First-principles data

| Formula | Space group | Case | lab value | Functional | Remark | Result |
|---|---|---|---|---|---|---|
| PdGeS2Se | C2/m, no. 12 | under biaxial strain of +0.75% in the (010) plane | - | rev-vdW-DF2 | - | calculated smallest direct gap 1.124 eV |
| Ru6Cd5P | Immm, no. 71 | at 20 GPa | - | rev-vdW-DF2 | - | magnetic moment 0.0 μB/atom |
| ZnSiP2 | Pna2_1, no. 33 | uniaxially strained by +0.75% along [100] | unstrained ZnSiP2 (I-42d): refractive index = 3.31 (at 600 nm, in the basal plane, 300 K) | DFT-PBEsol | - | onset of strong absorption (10 per μm) 2.563 eV; reflectance at 589 nm 36.37 %; refractive index at 589 nm 4.037; extinction coefficient at 589 nm 0.071; refractive index at 193 nm 1.431; extinction coefficient at 193 nm 2.761 |
| AlMo2Mn | F-43m, no. 216 | - | - | DFT (r2SCAN) | not the ground state; doubtful | volume 15 Å³/atom |